First-principles data

HSE gives Al8Mo in I4/mmm a volume of 15.8 Å³ per atom. GGA-PBEsol gives Al3InP4 in Amm2 a lattice constant a of 3.939 Å, a lattice constant b of 7.880 Å, a lattice constant c of 11.13 Å, a density of 3.073 g/cm³, a mean distance to the nearest neighbour of 2.385 Å and a shortest distance from P to its first shell of neighbours of 2.348 Å. MACE-MPA-0 (machine-learned potential) predicts that NiZrTiSi3 in Amm2 has a lowest optical phonon at the zone centre (negative if imaginary) of 87.54 cm⁻¹. r2SCAN+SOC predicts that Co in Pm-3n has a net magnetic moment of 1.84 μB per atom. As measured, Co (close-packed) has a saturation moment per atom of 1.7 μB. LDA predicts that SnU in R-3m (+2.4% strain applied along the [0001] axis) has a volume of 22.5 Å³ per atom. PET-MAD-S 1.6 (machine-learned potential) predicts that Ba2SiTeSe3 in P21/m has a volume of 32.4 Å³ per atom. SOGGA11 predicts that FeC6Si2N6 in P-3m1 has a hole mass (harmonic mean over directions) of 2.674 m_e. r2SCAN+rVV10 predicts that Fe5Si in P-3m1 has a net magnetic moment of 2.06 μB per atom.